formula, case, theory, remark, "ΔE_ads, reactive, from the gas phase (exothermic < 0) [eV]"
"GaEt3 adsorbed on fluorinated rutile TiO2(110), with 5.2 terminal F and 5.2 bridging F per nm²", "coverage 0.87 per nm², reacted: split into GaC4H10 (on F) and C2H5 (on F), 1 Ga-C bond opened", rev-vdW-DF2//r2SCAN+rVV10, "not checked against measurements; a self-trapped state could be lower; the gap nearly closes, so it's sensitive to the cell and method; depends on the slab's thickness; the surface is metastable, as it has a lower form", -1.95
SiHCl3 adsorption on the pristine TiN(111) slab with Ti termination, "coverage 1.08 per nm², reacted: split into SiH (on Ti) and 3 × Cl (on Ti), 3 Si-Cl bonds opened", vdW-DF2, the same calculation in r2SCAN+rVV10 missed its lab check; other products may be lower, -7.51
"hexafluorobutadiene adsorbed on hydroxylated monoclinic HfO2(001), with 7.6 bridging OH per nm²", "coverage 0.95 per nm², reacted: C4HF6 (with H from the surface, on Hf and O)", HSE06-D3//r2SCAN+rVV10, not checked against measurements; other products may be lower, -1.46
"EtSH adsorbed on bare diamond(100), with symmetric dimers (2×1)", "coverage 0.99 per nm², reacted: split into C2H5S (on C) and H (on C), 1 S-H bond opened", rev-vdW-DF2//r2SCAN+rVV10, the same calculation in r2SCAN+rVV10 missed its lab check; other products may be lower, -3.57
"ClF3 adsorbed on hydroxylated bixbyite Y2O3(111), with 3.1 bridging OH per nm²", "coverage 0.52 per nm², reacted: split into F2Cl (on O and Y) and F (on Y), 1 Cl-F bond opened", HSE06-D3//r2SCAN+rVV10, not checked against measurements; other products may be lower, -4.65
"GaMe3 adsorbed on GaN(0001), with three Cl for every four top Ga atoms", "coverage 0.95 per nm², reacted: split into GaC2H6Cl (with Cl from the surface, unbound) and CH3 (on Ga), 1 Ga-C bond opened", rev-vdW-DF2//r2SCAN+rVV10, not checked against measurements; the slab has an unscreened polarization field; other products may be lower, -0.80
"AlEt3 adsorbed on fluorinated bixbyite In2O3(111), with 3.4 bridging F per nm²", "coverage 0.56 per nm², reacted: its Al on 1 F and 1 O, rearranged, and in the adsorbate 1 Al-C bond opened and 1 C-C bond formed, and in the surface 1 In-F bond opened", rev-vdW-DF2//r2SCAN+rVV10, "not checked against measurements; electrons probably enter the slab's conduction band, so it's sensitive to the cell and method; counts from the monomer, though the vapour can be largely dimers; other products may be lower", -3.88
MeOH adsorbed on bare monoclinic ZrO2(001), "coverage 0.93 per nm², reacted: split into CH3O (on Zr) and H (on O), 1 O-H bond opened", rev-vdW-DF2//r2SCAN+rVV10, "the surface is metastable, as it has a lower form; other products may be lower", -2.15
SiH2Cl2 adsorbed on the bare (111) surface of Ge in a (2×2) adatom plus rest-atom reconstruction, "coverage 0.60 per nm², reacted: split into SiH2Cl (on Ge) and Cl (on Ge), 1 Si-Cl bond opened", rev-vdW-DF2//r2SCAN+rVV10, the same calculation in r2SCAN+rVV10 missed its lab check; other products may be lower, -0.97
"NO adsorbed on Si(110), with one H on each top Si atom", "coverage 0.80 per nm², reacted: its N on 2 Si, inserted into a surface bond, and in the surface 1 Si-Si bond opened", r2SCAN+rVV10, not checked against measurements; other products may be lower, -0.81
"acetic acid adsorbed on hydroxylated tetragonal SrTiO3(001), SrO-ended, with 3.3 OH that bridge two Sr and 3.3 lattice OH per nm²", "coverage 0.83 per nm², reacted: split into C2H3O2 (on Sr) and H (on O), 1 O-H bond opened", HSE06-D3//r2SCAN+rVV10, "not checked against measurements; the real surface's reconstruction is left out; the surface is metastable, as it has a lower form; other products may be lower", -2.08
"NF3 on O-precovered W(110) (half monolayer, threefold hollows, 2×1 periodicity)", "coverage 0.88 per nm², reacted: split into N (on W) and 3 × F (on W), 3 F-N bonds opened", r2SCAN+rVV10, not checked against measurements; other products may be lower, -10.64
"InMe3 adsorbed on GaAs(110), with one OH on each top Ga and one H on each top As", "coverage 0.74 per nm², reacted: split into InC2H8O (with H2O from the surface, unbound) and CH3 (on Ga), 1 In-C bond opened", RPBE-D3//r2SCAN+rVV10, "not checked against measurements; the surface is metastable, as it has a lower form; other products may be lower", -1.55
"CF2 on hydroxyl-covered α-Al2O3 (1-102) with μ1-OH and bridging OH densities of 4.1 and 4.1 nm⁻², respectively", "coverage 0.82 per nm², reacted: split into CF (on Al and O) and F (on Al), 1 C-F bond opened", rev-vdW-DF2//r2SCAN+rVV10, not checked against measurements; other products may be lower, -3.62
ClF3 on the bare InP(110) surface, "coverage 0.68 per nm², reacted: split into Cl (on In and P), 2 × F (on In) and F (on P), 3 Cl-F bonds opened", HSE06-D3//r2SCAN+rVV10, the same calculation in r2SCAN+rVV10 missed its lab check; other products may be lower, -8.58
"OH adsorbed on AlN(0001), with OH on three in four of the top Al atoms and H2O on the rest", "coverage 1.00 per nm², reacted: OH2 (with H from the surface, unbound)", RPBE-D3//r2SCAN+rVV10, "not checked against measurements; the slab has an unscreened polarization field; the surface is metastable, as it has a lower form", -0.91